V_C close to the interface between nitrided SiO$_{2}$ and the polar faces of 4H-SiC, 1.3 Å into the 4H-SiC from interface 1, the Si face, (0001), of 4H-SiC against nitrided SiO2, at a site bonded to 4 Si
functional: DFT-HSE06
remark: one site in one model; this method missed its lab check
optical transition level for charge 0 → -1 above E$_{V}$ of 4H-SiC: 3.36 eV
lattice relaxation energy following the vertical 0 → -1 transition: 0.56 eV
optical transition level for charge -1 → 0 above E$_{V}$ of 4H-SiC: 2.18 eV
lattice relaxation energy following the vertical -1 → 0 transition: 0.63 eV
configuration coordinate displacement ΔQ for the 0/-1 transition: 1.8 amu^½ Å

α-cristobalite SiO$_{2}$(101) at a hydroxyl coverage of 4.9 nm⁻² (one OH per silanol Si), reaction O-SiF3* + H2O → O-SiF2(OH)* + HF (co-reactant's ligand exchange; following O-H* + SiF4 → O-SiF3* + HF; the grafted Si is bonded to one O of the surface), cell area 1.63 nm²
functional: transition-state theory on r²SCAN+rVV10
remark: this method missed its lab check on barriers; a higher saddle may lie on the way; the products lie above the transition state
log10 surface reaction rate constant (s⁻¹, from the adsorbed state, 300 °C): 5.7
log10 surface reaction rate constant (s⁻¹, from the adsorbed state, 400 °C): 6.5

amorphous phase of In-Ga-Zn-O with 3:2:1 cation stoichiometry, O atom (bonded to 4 In; 3.63 Å from the defect) at interstitial H (charge -1; as H on metal; nearest metals Ga at 1.6 Å, Ga at 2.9 Å, In at 3.0 Å, Zn at 3.5 Å and Ga at 3.5 Å)
functional: DFT-r2SCAN
remark: not checked against measurements; a learned potential made the glass; usually not the lowest form at this charge; without the cell's charged background, about 0.2 eV higher per unit of positive charge; with the core hole its sign may differ
O 1s BE shift (initial state only) vs. mean O BE of the defect-free film: 0.38 eV
initial-state O 1s core-level binding energy shift relative to the same atom in the defect-free structure: -0.02 eV

elementary step *SiHI$_{2}$ → *SiHI + *I over Sc/Si-terminated ScSi(010) (lattice parameters ordered c < a < b)
functional: rev-vdW-DF2
remark: the saddle has no imaginary mode on a rigid slab; a reactant or product has no intact minimum; further bonds break past the saddle
iodine-silicon distance in the activated complex (bond being broken): 2.98 Å
net QTAIM charge on the adsorbate in the transition state: -1.10 e
ΔZPE‡ (forward): -0.01 eV

Hf$_{0.5}$Zr$_{0.5}$O$_{2}$ in the tetragonal P42/nmc structure with Sr replacing 3.12% of the cations, charge-balanced by vacancies on 1.56% of the O sites, epitaxial constraint: polar phase (001), biaxial strain -1%, orientation of lowest energy for this phase, 1 SQS, Zr$_{16}$Hf$_{15}$SrO$_{63}$
functional: r²SCAN+rVV10
average bond length of Sr: 2.438 Å

cubic ZnSe, vacancy–In defect pair ($\mathrm{V_{Se}}$–$\mathrm{In_{Zn}}$), charge-state-specific ground-state geometry
functional: DD-r²SCAN
remark: the pair may not be bound; not checked against measurements
relaxation volume in charge state +3 with the Fermi level at the valence band maximum: 40.0 Å³
ΔV$_{rel}$ (q = +3, E$_{F}$ = E$_{C}$): 73.6 Å³
dE_f/dε_∥ ((001) biaxial strain, tension positive, charge state +3, E$_{F}$ = E$_{VBM}$): -138 meV/%
strain derivative of the defect formation energy for uniaxial stress along [110] (tensile strain positive), charge state +3, E$_{F}$ at the VBM, minimum over defect orientations: -71 meV/%
formation energy change per unit tensile strain under [110] uniaxial stress, highest value over orientations, q = +3, E$_{F}$ at the valence band maximum: -68 meV/%

calcium-doped wurtzite ZnO (25% of cation sites), (0001)-oriented film at +1% epitaxial strain, biaxial, one Zn$_{36}$Ca$_{12}$O$_{48}$ special quasirandom structure, uniform switching through the hexagonal layered (h-BN-type) phase
functional: r²SCAN+rVV10
mean anion displacement relative to the cations: 1.004 Å
effective charge per anion over the polarisation reversal path: -2.06 e

Si(100)-(2×1), with one H on each dimer atom, reaction Si-H* + SiMe3(NHSiMe3) → Si-NHSiMe3* + SiHMe3 (ligand's swap with surface hydrogen), 1.18 nm² cell
functional: HSE06-D3(BJ)//r²SCAN+rVV10 with a ωB97M-V cluster correction
remark: not checked against measurements
barrier height ΔE‡ referenced to the adsorbed reactant state: 1.99 eV
E(TS) − E(separated reactants): 1.38 eV
reverse barrier from the adsorbed products: 1.93 eV
overall kinetic barrier (largest E$_{later}$ − E$_{earlier}$ over all pairs of states, counting desorption): 1.99 eV

amorphous gallium-zinc oxide (2:1 Ga:Zn), O atom (bonded to 3 Ga; 3.95 Å from the defect) at interstitial H (charge +1; as a hydroxyl; nearest metals Ga at 2.2 Å, Ga at 2.4 Å, Ga at 2.6 Å, Ga at 3.1 Å and Zn at 3.3 Å)
functional: DFT-r2SCAN
remark: such values missed their lab check; a learned potential made the glass
¹⁷O C_Q: 5.37 MHz
EFG tensor asymmetry: 0.48

tetragonal Ti$_{2}$N [P4$_{2}$/mnm, no. 136], $\mathrm{In_{i}}$ diffusion
functional: optB86b-vdW on r²SCAN geometries
remark: not checked against measurements; a lower, disordered structure isn't counted
diffusion barrier along [001]: 0.28 eV
migration energy for three-dimensional diffusion: 2.13 eV
solution energy at the highest saddle point, relative to bulk In: 6.65 eV

orthorhombic Mo$_{2}$C [Pbcn, no. 60], bound O–vacancy pair, with the vacancy on the C site,, O neighboring 6 Mo, incl. C vacancy formation, μ_O from O$_{2}$(g), μ_C from pure C
functional: RPBE on rescaled r²SCAN geometries
remark: not checked against measurements
energy of solution ΔE$_{sol}$ (ZPE not included): -0.16 eV
dissolution energy with r2SCAN zero-point correction: -0.14 eV

clean GaN(10$\bar{1}$0) surface, etch step *NH2 + *NH → *N + NH3(g) (NH3 forming from NH2 and a neighbouring NH; once the site has reacted with 3 HBr), cell area 0.99 nm²
functional: rev-vdW-DF2//r²SCAN+rVV10
remark: not checked against measurements; a better way to the gas may need less; a higher saddle may lie on the way; includes a rearrangement after desorption; the initial surface may have a lower form
overall barrier height (greatest energy of any state above any preceding one, desorption steps included): 3.57 eV

(CH$_{2}$)_Te in free-standing monolayer 2H-MoTe$_{2}$
functional: DFT-HSE06
remark: a lower bound, as the guest's own compounds aren't counted; not checked against measurements
formation energy in the neutral charge state in the Mo-rich limit, with C referenced to graphite and H to gas-phase H$_{2}$: 1.14 eV
formation energy in the neutral charge state in the Te-rich limit, with C referenced to graphite and H to gas-phase H$_{2}$: 1.64 eV

orthorhombic TiSi [Pnma, no. 62], Fe diffusing by the vacancy mechanism, on the Ti site, paired with a V_Ti, axes b < c < a
functional: PBEsol on r²SCAN geometries
remark: not checked against measurements; activation energies built on it missed their lab check
diffusion barrier along [010]: 3.22 eV
upper-bound activation energy for migration in three dimensions: 3.72 eV
E$_{saddle}$,max (solute hops) − E$_{min}$ (solute–vacancy pair): 2.60 eV

monoclinic ZrO2 [P21/c], Ta on Zr's site, charge 0, spin 1/2, about C1 symmetry, nucleus: Zr with 7 O at 2.06 to 2.27 Å, 3.47 Å from the atom with the most spin
functional: DD-PBE0 on HSE06 geometries
remark: hardly checked against measurements for such a metal; the isotropic part lacks core polarization
⁹¹Zr dipolar hyperfine term T (A∥ = a$_{iso}$ + 2T): -0.49 MHz

SiO2 on the polar faces of GaN, N atom (bonded to 1 Si at 1.68 Å and 3 Ga at 2.05 to 2.07 Å; bonded to the added Si; 1.4 Å into the GaN from the interface at the Ga face (0001) of GaN) at a Ga dangling bond (backed by three N) with Si in place of the Ga (charge +2; 1.3 Å into the GaN from the interface at the Ga face (0001) of GaN) in a stack
functional: HSE06 ΔSCF
remark: atoms' shifts narrowly missed their lab check; one small model of the interface
N 1s core-level shift (CLS) from the mean binding energy inside the GaN in the absence of the defect: 1.52 eV

pristine iridium (111) substrate, O atom (in O3Ru; bonded to Ru) of the adsorbed product of the step RuO4 → RuO3* + O*, at a coverage of 0.98/nm²
functional: PBEsol ΔSCF on r²SCAN+rVV10 geometries
remark: not checked against measurements; the product may have lower forms
ΔBE(O 1s) vs. O bonded to Ru in RuO$_{4}$(g) (adsorbate-free surface work function Φ added): -4.21 eV

interfacial Al dangling bond backed by three N, with F added, in Si$_{3}$N$_{4}$ on the polar faces of Al$_{0.25}$Ga$_{0.75}$N, 0.7 Å inside Al$_{0.25}$Ga$_{0.75}$N from interface 1, where its (0001) metal face meets Si$_{3}$N$_{4}$
functional: DFT-HSE06
remark: one site in one model; shallow levels aren't counted; a lower structure may be missing
lowest-energy charge state over the entire Al$_{0.25}$Ga$_{0.75}$N bandgap: 0.00 e

wurtzite AlN [P6$_{3}$mc, no. 186], vacancy–Ca defect pair ($\mathrm{V_{N}}$–$\mathrm{Ca_{Al}}$), net magnetization 1 μB (q = -1), 0 μB (q = -2)
functional: DD-r²SCAN
remark: a lower electronic state was found; such values missed their lab check
vertical photoionization energy for electron emission from charge state -2: 1.56 eV
vertical emission energy for radiative capture of a hole by the defect in charge state -2: 5.09 eV
E$_{opt}$ (vertical), hole photoionization to the valence band from charge -1: 6.60 eV

β-Ga$_{2}$O$_{3}$, vacancy–S defect pair ($\mathrm{V_{O}}$–$\mathrm{S_{O}}$), O sites with 3 Ga ligands, mean bond length 1.91 Å, and 3 Ga ligands, mean bond length 1.91 Å, net spin moment 0 μB when the charge is +2 and 1 μB when it is +1, metastable geometry at charge +2
functional: HISS
remark: one charge is never the lowest (negative U); the host also self-traps holes; such values missed their lab check
vertical emission energy for radiative capture of a hole by the defect in charge state +1: 2.42 eV

AlH$_{2}$(CH$_{3}$)* → AlH(CH$_{3}$)* + H* on Al/Cu-terminated θ-CuAl$_{2}$(101)
functional: optB88-vdW//rev-vdW-DF2
remark: this method puts whole depositions too far uphill
Δ$_{r}$E for separately adsorbed species: -0.06 eV

interstitial H near the interface of HfO2 on In-terminated InAs(001), 6.2 Å into the InAs from interface 1, the upper cation-terminated (001) face of InAs against HfO2, bonded to 1 As at charge +1, bonded to 1 In at charge -1
functional: DFT-HSE06
remark: one site in one model; this method missed its lab check
Fermi-contact term A$_{iso}$ for In-115, atom of highest spin density, q = 0: 4112.2 MHz

SiH$_{4}$ on Ni/Si-terminated NiSi(111) + 1.9 dmap/nm² precoverage, 1.54 nm² cell, dmap: 1-dimethylamino-2-propoxide
functional: RPBE//rev-vdW-DF2
remark: the same calculation in rev-vdW-DF2 missed its lab check on clean surfaces; an adsorbed state may be short-lived; the layer has a lower arrangement that the search missed
adsorbate binding energy (negative = attractive): 0.09 eV

a Ge vacancy near the interface of SiO2 on Si0.75Ge0.25(110) strained to Si, 2.6 Å into the Si0.75Ge0.25 from interface 2, at a site bonded to 4 Si, Fermi level at the VBM of Si0.75Ge0.25, against Ge
functional: HISS
remark: one site in one model; includes a wider rearrangement of the stack; the defect moves or rebonds away from this site; not converged with the cell's size; not checked against measurements
formation energy, charge state 0: 3.93 eV